Rh12TaSc3 (space group P4/mmm, #123) by r²SCAN => spectral reflectance R(λ) at 450 nm 52 %, spectral reflectance R(λ) at 550 nm 63 %, spectral reflectance R(λ) at 633 nm 69 %, spectral reflectance R(λ) at 650 nm 71 %
LaMg2Si2 (space group I4/mmm) by r²SCAN => spectral reflectance R(λ) at 450 nm 46 %, spectral reflectance R(λ) at 550 nm 51 %, spectral reflectance R(λ) at 633 nm 50 %, spectral reflectance R(λ) at 650 nm 50 %